Calculated properties

crystal & symmetry & system & functional & remark & result \\
\hline
monoclinic indium gallium zinc oxide (InGaZnO4) & P2/m, no. 10 & rhodium-on-gallium substitution, ordered cations, spin moment of 0 μB in the +2 charge state and 1 μB in the +1 charge state & r2SCAN + one-dimensional multiphonon theory with HSE06 coupling & a lower electronic state was found; one charge would lose its carrier to a band; from an extrapolated curve; other routes probably dominate; depends on where the coupling is taken; such values missed their lab check badly, and real capture can be far faster & direct multiphonon electron capture cross-section at 300 K, charge state +2 3.8e-18 cm² \\
SiO2(101) surface (α-cristobalite) bearing 4.9 OH/nm² as single silanols & - & reaction B-O-H* + Hf(NMe2)4 → B-O-Hf(NMe2)3* + HNMe2 (next cycle's ligand exchange; following O-H* + BCl3 → O-BCl2* + HCl and then O-BCl2* + H2O → O-BCl(OH)* + HCl and then O-BCl(OH)* + H2O → O-B(OH)2* + HCl; the grafted B is bonded to one O of the surface), lateral cell area of 1.63 nm² & r2SCAN+rVV10 & not checked against measurements & adsorption energy of the reactant before it reacts (negative values mean binding) -1.95 eV; energy change on going from the separated reactants to the separated products -1.16 eV; E(separated products, best site found) − E(separated reactants) -1.42 eV; energy change from separated reactants to products still adsorbed on the surface -2.74 eV; E_des (product) 1.59 eV \\